Simulation summary

gas-phase dissociative electron attachment e⁻ + benzotriazole → C6H4N3 (SMILES c1ccc2c(c1)[N]N=N2) + H⁻
functional: PBE0-D3(BJ)//ωB97X-D3(BJ)
remark: not checked against measurements
thermochemical threshold energy at 0 K: 3.83 eV

aluminium in Fm-3m, In solute–vacancy exchange jump into a neighboring Al site, hop length 2.83 Å, hop vector (0, 0.5, 0.5) in units of the lattice vectors a, b, c
functional: r2SCAN + a wind-force scattering model
remark: this method missed its lab check
electron-wind coefficient K, the wind's effective charge times the resistivity (negative if pushed along the electron flow) (current along the jump): -81 μΩ cm

wz-AlN with a cation-site La concentration of 33.3%, (0001) film, biaxial strain ε = -3%, one Al<sub>32</sub>La<sub>16</sub>N<sub>48</sub> quasirandom cell, no domain walls
functional: r²SCAN
remark: not checked against measurements; functionals disagree widely
piezoelectric constant e33: 0.05 C/m²

Lu<sub>5</sub>Au<sub>2</sub>Te<sub>2</sub> in Cmce, r2SCAN-optimized geometry with lattice parameters b < c < a
functional: r2SCAN+SOC
remark: without dispersion, so weakly bound layers or chains may lie too far apart
product ρλ of resistivity and mean free path (constant mean free path, along a): 83.0 ×10⁻¹⁶ Ω m²
product ρλ of resistivity and mean free path (constant mean free path, along b): 47.4 ×10⁻¹⁶ Ω m²
product ρλ of resistivity and mean free path (constant mean free path, along c): 34.1 ×10⁻¹⁶ Ω m²
product ρλ of resistivity and mean free path (constant mean free path, from the conductivity's mean over directions): 48.1 ×10⁻¹⁶ Ω m²

amorphous SiO2 with 4.1 OH per nm², carrying the product of O-H* + Ru(EtCp)(dmpd) → O-Ru(EtCp)* + Hdmpd, reaction Ru(EtCp)* + H2 → RuH* + EtCpH, 10 Pa gas pressure, 1.45 nm² cell
functional: transition-state theory on r2SCAN+rVV10
remark: not checked against measurements; a structure isn't fully relaxed; one patch of a glass that a learned potential made; the precursor's own reaction is doubtful; the product can fall back, so it assumes a further step that takes 1 s; the reference surface isn't in its lowest form; the reference surface relaxed to a lower form; the saddle may be that of another motion; the slab has a lower form; with estimated vibrations
log10 of the net rate per site in s⁻¹, ignoring competing reactions (150 °C): -11.3
log10 of the net rate per site in s⁻¹, ignoring competing reactions (250 °C): -11.3
log10 of the net rate per site in s⁻¹, ignoring competing reactions (350 °C): -11.3
log10 of the net rate per site in s⁻¹, ignoring competing reactions (450 °C): -11.4

a-Al<sub>2</sub>O<sub>3</sub> with OH coverage of 7.2 nm⁻², Si atom (in CH3Cl2Si; bonded to C and 2 Cl, and to O of the surface) of reacted SiMeCl3 (split into CH3Cl2Si (on O) and Cl (with no bond to the surface)), coverage = 0.90/nm2
functional: r2SCAN ΔSCF on r2SCAN+rVV10 geometries
remark: its lab check passed, but had no case like this; one small patch, and a learned potential made the glass; the surface is metastable, as it has a lower form; other products may be lower
core-level Si 2p3/2 binding energy (from the vacuum level of the adsorbate-free surface, calibrated to one measured line): 107.62 eV

clean (111) surface of copper, reaction HfCp(NMe2)3 → Hf(C5H5)(NMe2)2* + NMe2* (HfCp(NMe2)3 = (cyclopentadienyl)tris(dimethylamido)hafnium) at a full inhibitor layer of 1-hexyne (bound by BuCCH → C6H9* + ½ H2; 6.1 per nm²), less one molecule per cell,, slab cell with a surface area of 1.48 nm²
functional: rev-vdW-DF2//r2SCAN+rVV10
remark: not checked against measurements; a surface atom is drawn up, over an unknown barrier; from a constrained structure, not a true saddle
transition-state energy (relative to the separated reactants): 3.90 eV
activation barrier (from the adsorbed state): 4.50 eV
shift of the transition-state energy by the inhibitor (inhibited less uninhibited surface, each at its best site): 4.09 eV

iridium in Fm-3m, free-standing (100) nanofilm (thickness 0.77 nm), slab of 4 atomic layers, ordered H adlayer (6.7 atoms/nm²) on the top surface
functional: r²SCAN
relaxed interlayer spacing (layers 1 and 2 from the top): 1.850 Å
relaxed interlayer spacing (layers 2 and 3 from the top): 1.966 Å
relaxed interlayer spacing (layers 3 and 4 from the top): 1.823 Å

H/AlN(000-1), reaction Al(CH3)3(g) + H* → Al(CH3)2* + CH4(g) (exchange with a surface group; the molecule's C atom bonds to the surface group's H atom, and the rest of the molecule stays on the surface) at a surface N atom, 0.75 ML H coverage, 1.00 nm² surface cell
functional: rev-vdW-DF2//r2SCAN+rVV10
remark: not checked against measurements
activation barrier (from the adsorbed state): 1.26 eV
transition-state energy (relative to the separated reactants): -0.76 eV
reverse barrier (from the adsorbed products): 0.99 eV

HfI<sub>4</sub>···SiH(OSiH<sub>3</sub>)<sub>3</sub> reactant complex leading to Hf(Si(OSiH<sub>3</sub>)<sub>3</sub>)I3 and HI in the gas phase, singlet; second reactant: a molecular model of a hydride; surface modeled: silica
functional: ωB97X-D3(BJ)
H-I distance (bond that the reaction forms): 3.25 Å
H-I Mayer bond order (bond that the reaction forms): 0.00

elemental silicon-I, Au–F defect pair (Au<sub>Si</sub>–F<sub>i</sub>), charge 0, spin 1, about Cs symmetry, nucleus: Au with 5 Si at 2.41 to 2.96 Å and 1 F at 2.50 Å, part of the defect, 2.41 Å from the atom with the most spin
functional: r2SCAN on HSE06 geometries
remark: the ground state is unsure
net spin on the atom (in its Voronoi cell): 0.248 electrons

solid Co(C15H26P)(CO) (C15H26P has SMILES CCP(CC)CC[c-]1c(C)c(C)c(C)c1C), molecular solid, space group P212121, 4 formula units in the primitive cell
functional: r2SCAN+rVV10//rev-vdW-DF2
remark: the same calculation in rev-vdW-DF2 missed its lab check on differences between like compounds
static sublimation energy (no vibrations): 122.8 kJ/mol
sublimation enthalpy at 298 K (estimated as the static energy minus 2RT): 117.9 kJ/mol

rock salt AlN with Mg on 8.33% of the cation sites and Ta on 4.17% of the cation sites, stress-free, one quasi-random Al42Mg4Ta2N48 cell
functional: PBEsol
remark: not checked against measurements
lattice constant a: 4.092 Å

indium gallium oxide (amorphous, 1 In per 5 Ga), Ga atom (bonded to 4 O; 3.68 Å from the defect) at interstitial H (charge -1; as a hydroxyl; nearest metals Ga at 2.4 Å, Ga at 2.7 Å, In at 2.7 Å, Ga at 2.9 Å and Ga at 3.6 Å)
functional: r²SCAN
remark: not checked against measurements; a learned potential made the glass; metals trap two of the electrons, and in HSE06 such forms are almost never as stable as charge +1; includes a lasting rearrangement of the glass; without the cell's charged background, about 0.2 eV higher per unit of positive charge; with the core hole its sign may differ
initial-state Ga 1s binding-energy shift (relative to its element's mean in the defect-free film): -0.44 eV
initial-state Ga 1s binding-energy shift (relative to the same atom without the defect): -0.12 eV

reaction HCOOH* + O* → HCOO* + OH* on Mo(110) precovered with 10.7 O per nm², lateral cell area: 1.12 nm²
functional: r2SCAN+rVV10//rev-vdW-DF2
remark: the same calculation in rev-vdW-DF2 missed its lab check on clean surfaces' barriers; the layer has a lower arrangement that the search missed
reverse activation barrier from the separately adsorbed products: 0.96 eV
energy of the transition state less that on the clean surface, both relative to the gas: 1.16 eV

gas-phase reaction SiH3OCH(CH3)2 → SiH2OCH(CH3)2 + H
functional: r2SCAN-D4//PBE0-D3(BJ)
remark: not checked against measurements
reaction enthalpy at 298 K: 365.3 kJ/mol